First-principles data

According to PBEsol ΔSCF on r2SCAN geometries, an Al atom (bonded to 5 O at 1.84 to 1.94 Å and 1 N at 2.11 Å; 2.0 Å into the amorphous Al2O3 from the electrode's outer plane) in a stack of TiN(001)/a-Al$_2$O$_3$/TiN(001) (+5.2 O/nm²) (remark: atoms' shifts narrowly missed their lab check; one small model of the interface; the stack has a lower, rebuilt form; the oxide's binding energies are probably too high) has a core-level Al 2p binding energy (from the Fermi level, calibrated to one measured line) of 74.32 eV. According to LAK ΔSCF on r2SCAN geometries, an Al atom (bonded to 1 O at 1.87 Å and 8 Ti at 2.76 to 3.04 Å; in the electrode's outer plane) in a stack of monoclinic HfO2(001) between Ti3AlC(001) electrodes (remark: atoms' shifts narrowly missed their lab check; one small model of the interface; the stack's own moments are left out) has a core-level Al 2p binding energy (from the Fermi level, calibrated to one measured line) of 72.55 eV.